Calculated properties

PdCs₂TeO₆ [P-3m1, #164] by HSE06 => theoretical bandgap 3.86 eV